First-principles data

- wurtzite GaN, point defect Ce_Ga, charge state +1, free-carrier scattering neglected, defect concentration 1 × 10²⁰ cm⁻³: HSE06 (partly with r2SCAN force constants) + T-matrix and Boltzmann transport (remark: the same calculation in r2SCAN missed its lab check on dopants that give free carriers; the defect's scattering is probably a little low) avg. phonon-defect scattering rate (ΔIFC only, f = 1 THz) 0.32 ns⁻¹, avg. phonon-defect scattering rate (ΔIFC only, f = 1.5 THz) 1.9 ns⁻¹, avg. phonon-defect scattering rate (ΔIFC only, f = 2 THz) 7.8 ns⁻¹, avg. phonon-defect scattering rate (ΔIFC only, f = 3 THz) 140 ns⁻¹, avg. phonon-defect scattering rate (ΔIFC only, f = 4 THz) 86 ns⁻¹, avg. phonon-defect scattering rate (ΔIFC only, f = 6 THz) 38 ns⁻¹
- amorphous In-Ga-Zn-O (In:Ga:Zn = 3:2:1), O atom (of a hydroxyl; neighbours Zn at 2.03 Å (which has 3 O), In at 2.23 Å (6 O); H at 0.985 Å; 0.98 Å from the defect) at interstitial H (charge +1; as a hydroxyl; nearest metals Zn at 2.4 Å, In at 2.6 Å, Zn at 2.8 Å, Ga at 3.2 Å and Ga at 3.4 Å), 1 eV broadening applied, energy calibrant: measured ZnO peak: LAK with a full core hole on r2SCAN geometries (remark: such values missed their lab check; a learned potential made the glass) O K-edge absorption onset at a cross section of 0.25 Mb 533.00 eV, E_centroid (O K-edge XAS, 528–548 eV) 539.08 eV, energy position of peak 1 of 3 in the O K-edge X-ray absorption near-edge structure 534.7 eV, hν at the 2nd of 3 O K-edge absorption maxima 538.7 eV, E_peak (O K-edge absorption, peak 3 of 3) 545.4 eV
- 3C-GaP, nearest-neighbor Hᵢ–Mg_Ga pair, charge -1, spin 1/2, about Cs symmetry, nucleus: Mg with 1 H at 2.13 Å and 4 P at 2.44 to 2.49 Å, part of the defect, 3.92 Å from the atom with the most spin: DD-PBE0 on HSE06 geometries (remark: this charge is never the stable one) ²⁵Mg NQCC 5.94 MHz, ∫(ρ↑ − ρ↓) dV over the atom's Voronoi cell 0.033 electrons
- α-cristobalite SiO2(101) with 4.9 NH2 per nm², reaction N-H* + WF6 → N-WF5* + HF (first ligand exchange), 1.63 nm² cell: transition-state theory on RPBE//r2SCAN+rVV10 (remark: r2SCAN+rVV10 missed its lab check on barriers; the surface is metastable, as it has a lower form) log10 of the barrier-crossing rate in s⁻¹ per vacant site from the gas phase at 100 °C and 1 Torr -14.8, log10 of the barrier-crossing rate in s⁻¹ per vacant site from the gas phase at 200 °C and 1 Torr -11.8, log10 of the barrier-crossing rate in s⁻¹ per vacant site from the gas phase at 300 °C and 1 Torr -9.8, log10 of the barrier-crossing rate in s⁻¹ per vacant site from the gas phase at 400 °C and 1 Torr -8.3